DFT results

Calculations on an O atom (bonded to 1 In, 1 Ga and 2 Zn; 3.04 Å from the defect) at an O vacancy holding one H (charge +1; as H on metal; the missing O was bonded to 2 Ga and 1 Zn; nearest metals Ga at 1.9 Å, Zn at 2.4 Å, Ga at 2.9 Å, Ga at 3.0 Å and In at 3.5 Å) in InGaZnO4 with an amorphous structure with DFT-r2SCAN (remark: such values missed their lab check; a learned potential made the glass) yield a quadrupole coupling C_Q of ¹⁷O of 2.18 MHz and a field-gradient asymmetry η of 0.42.